First-principles data

Fe2O(PO4) (space group C2/c) by PBE0 -> calculated smallest direct gap 1.71 eV, ρ_calc 4.14 g/cm³ [observed: Fe2O(PO4) (α, Pnma): density 4.039 g/cm³ (single crystal)]